Calculated properties

AlAuSSe in R3m, rhombohedral by PBE+D3(BJ) -> density of states N(E) averaged over approximately E_F ± 0.2 eV 0.129 states/eV per atom
gamma-zirconium monohydride by r2SCAN -> density of states N(E) averaged over approximately E_F ± 0.2 eV 0.446 states/eV per atom
V₂SbPSe₆, 2D form by PBE -> density of states N(E) averaged over approximately E_F ± 0.2 eV 0.797 states/eV per atom, spin polarization around the Fermi energy 99.58 %, largest local spin magnetic moment μ_spin 1.796 μB
HgGeO₃ in R32, rhombohedral by r2SCAN (remark: doubtful) -> density of states N(E) averaged over approximately E_F ± 0.2 eV 0.016 states/eV per atom
B31 nickel monosilicide, P = 1.5 GPa by PBEsol -> density of states N(E) averaged over approximately E_F ± 0.2 eV 0.253 states/eV per atom
Rh3Pb2Te2 in R-3m by r2SCAN -> density of states N(E) averaged over approximately E_F ± 0.2 eV 0.413 states/eV per atom, shear modulus (VRH average) 40.01 GPa, modulus of elasticity (Hill average) 102.8 GPa, single-crystal elastic constant C11 143.3 GPa, single-crystal elastic constant C12 62.85 GPa, single-crystal elastic constant C13 50.90 GPa
iron cobalt nickel boride (Fe₂CoNiB₂) in Fmm2, orthorhombic by revPBE -> density of states N(E) averaged over approximately E_F ± 0.2 eV 0.900 states/eV per atom, spin polarization around the Fermi energy -38.37 %, largest local spin magnetic moment μ_spin 1.973 μB
copper tin zinc oxide (CuSn₂ZnO₄) in P4mm, tetragonal by rVV10 -> density of states N(E) averaged over approximately E_F ± 0.2 eV 0.250 states/eV per atom
CuSn4AuBi4 in C2, +2.4% biaxial strain in the (001) plane, other dimensions held by PBE+D3(BJ) -> density of states N(E) averaged over approximately E_F ± 0.2 eV 0.547 states/eV per atom
Ni2NH in P-4m2 by BLYP (remark: doubtful) -> density of states N(E) averaged over approximately E_F ± 0.2 eV 0.284 states/eV per atom
WC in P63mc, on the lattice of WN by LDA (remark: doubtful) -> density of states N(E) averaged over approximately E_F ± 0.2 eV 0.246 states/eV per atom
CoAl in Pmm2, started as Pm by PBE -> density of states N(E) averaged over approximately E_F ± 0.2 eV 0.741 states/eV per atom, spin polarization around the Fermi energy -39.17 %, largest local spin magnetic moment μ_spin 1.263 μB, energy difference ΔE with respect to the Pmm2 phase 0.07 meV atom⁻¹